Simulation summary

* 4H-SiC [P63mc], N–S complex (N_i–S_C), 4H polytype, charge 0, spin 1/2, on the hexagonal site of C, about C1 symmetry: DD-PBE0 on HSE06 geometries (remark: this charge is never the stable one) net spin on all the C atoms 0.31 electrons, net spin on all the N atoms 0.00 electrons, net spin on all the S atoms 0.02 electrons, net spin on all the Si atoms 0.67 electrons
* low quartz (SiO2), Na–C complex (Na_i–C_O), charge 0, spin 1/2, about C1 symmetry: PBEsol on HSE06 geometries net spin on all the C atoms 0.77 electrons, net spin on all the Na atoms 0.00 electrons, net spin on all the O atoms 0.18 electrons, net spin on all the Si atoms 0.05 electrons